{"formula": "NbCoPd", "sg": "Imm2", "xc": "PET-OMat-S (machine-learned potential)", "remark": "doubtful: the cell and its end members may not have kept one structure", "alloy formation enthalpy from the Immm parent compounds NbPd2 and NbCo2 [meV atom⁻¹]": 42.30}